Calculations on the etch step (*Si)(*SiH)2SiH + HBr(g) → (*Si)(*SiH)2SiBr + H2(g) (HBr replacing H) on H-covered Si(110) with one adatom bound to each topmost Si (supercell cross-section 1.25 nm²) with HSE06-D3(BJ)//r2SCAN+rVV10 with a CCSD(T) cluster correction (remark: not checked against measurements) yield an initial-state adsorption energy E$_{ad}$ (negative for binding) of -0.13 eV, a net energy change from isolated reactants to isolated products of -0.88 eV and an E(adsorbed products) − E(separated reactants) of -0.15 eV. Calculations on the etch step (*Ge)2GeBr2 + HF(g) → (*Ge)GeBr2F + *GeH (HF breaking the Ge-Ge back bond; once the site has reacted with 1 Br2) on Ge(100)-(2×1), with one Br on each dimer atom (1.28 nm² cell) with RPBE//r2SCAN+rVV10 (remark: not checked against measurements; includes the strain of a crowded layer) yield an initial-state adsorption energy E$_{ad}$ (negative for binding) of 0.36 eV and a reaction energy ΔE at the best site identified (product minus isolated reactants) of 0.74 eV. With RPBE//r2SCAN+rVV10, we obtain for the reaction O-GaMe2* + H2O → O-GaMe(OH)* + CH4 (co-reactant's ligand exchange; following O-H* + GaMe3 → O-GaMe2* + CH4; the grafted Ga is bonded to one O and one OH of the surface) on α-cristobalite SiO$_{2}$(101) surface with a single-silanol density of 4.9 nm⁻² (periodic surface cell, 1.63 nm²) (remark: not checked against measurements) a pre-reaction adsorption energy, negative when bound of -0.63 eV, an E(separated products) − E(separated reactants) of -0.65 eV, a ΔE$_{rxn}$ from the separated reactants to the separated products, at the most favourable site found of -1.12 eV, a reaction energy to the adsorbed product state, referenced to the separated reactants, before desorption of -0.62 eV and an E$_{des}$ (product) of -0.03 eV. With ωB97M-V//r2SCAN+rVV10 with a CCSD(T) cluster correction, we obtain for the reaction H(g) + NH2* → NH* + H2(g) (abstraction by a radical) at a surface Si atom on otherwise H-covered 4H-SiC(11-20) (a neighbouring C bears H, 1.07 nm² cell) (remark: not checked against measurements) a pre-reaction adsorption energy, negative when bound of 0.01 eV, an E(separated products) − E(separated reactants) of 0.27 eV, a reaction energy to the adsorbed product state, referenced to the separated reactants, before desorption of 0.20 eV and an E$_{des}$ (product) of 0.07 eV. With HSE06-D3(BJ)//r2SCAN+rVV10 with a CCSD(T) cluster correction, we obtain for the reaction Si2H6(g) → SiH3* + SiH3* (dissociative adsorption) at two bonded surface atoms (bare Ge and bare Ge) on H/Si(110) surface, H-covered everywhere but the reaction site (periodic surface cell, 1.25 nm²) (remark: not checked against measurements) a pre-reaction adsorption energy, negative when bound of -0.45 eV and a reaction energy from separated reactants to product of -2.28 eV. Calculations on the etch step (*N)2SiF2 + H(g) → (*N)SiF2• + *NH (H• breaking the Si-N back bond, from the N side; once the site has reacted with 1 HF; the site also has a dative bond to *NH2) on Si$_{3}$N$_{4}$(0001) (β phase) covered by NH$_{2}$ at 6.0 per nm² and NH at 6.0 per nm² (1.50 nm^2 surface supercell) with rev-vdW-DF2//r2SCAN+rVV10 (remark: not checked against measurements) yield a binding energy of the reactant on the surface before reaction (negative if bound) of -0.10 eV and a ΔE (separated reactants → product, best site) of -0.60 eV.